First-principles data

Compound, Symmetry, Functional, Volume [Å³/atom]
AgCuCd4, #12, DFT (PBEsol), 18
ScHfIn, #129, r2SCAN meta-GGA, 24